Simulation summary

SnV2O6 in P42/mnm, element: O by harmonic phonons in HSE06 (with PBEsol+U's Born charges) -> lowest HSE06 optical phonon frequency at Γ (negative if imaginary) 99 cm⁻¹, HSE06 hybrid-functional frequency of the top Gamma-point mode excluding the LO shift 828 cm⁻¹, wavenumber of the softest cell-doubling phonon with the HSE06 hybrid functional (negative when imaginary) 15 cm⁻¹, minimum phonon frequency ω<sub>min</sub> from the HSE06 hybrid functional (negative if imaginary, otherwise 0) 0 cm⁻¹, highest HSE06 phonon frequency 833 cm⁻¹, average phonon frequency (HSE06) 398 cm⁻¹
monoclinic Ca<sub>2</sub>GeVO<sub>6</sub> in P2<sub>1</sub>/c, No. 14, element: V by harmonic phonons in HSE06 (with PBEsol+U's Born charges) -> lowest HSE06 optical phonon frequency at Γ (negative if imaginary) 124 cm⁻¹, HSE06 hybrid-functional frequency of the top Gamma-point mode excluding the LO shift 830 cm⁻¹, wavenumber of the softest cell-doubling phonon with the HSE06 hybrid functional (negative when imaginary) 91 cm⁻¹, minimum phonon frequency ω<sub>min</sub> from the HSE06 hybrid functional (negative if imaginary, otherwise 0) 0 cm⁻¹, highest HSE06 phonon frequency 830 cm⁻¹, average phonon frequency (HSE06) 362 cm⁻¹
monoclinic GaSbO<sub>4</sub> (gallium antimonate) in P2<sub>1</sub>/c, No. 14, element: Ga by harmonic phonons in HSE06 (as a correction to r2SCAN's) -> lowest HSE06 optical phonon frequency at Γ (negative if imaginary) 139 cm⁻¹, HSE06 hybrid-functional frequency of the top Gamma-point mode excluding the LO shift 820 cm⁻¹, wavenumber of the softest cell-doubling phonon with the HSE06 hybrid functional (negative when imaginary) 96 cm⁻¹, minimum phonon frequency ω<sub>min</sub> from the HSE06 hybrid functional (negative if imaginary, otherwise 0) 0 cm⁻¹, highest HSE06 phonon frequency 821 cm⁻¹, average phonon frequency (HSE06) 411 cm⁻¹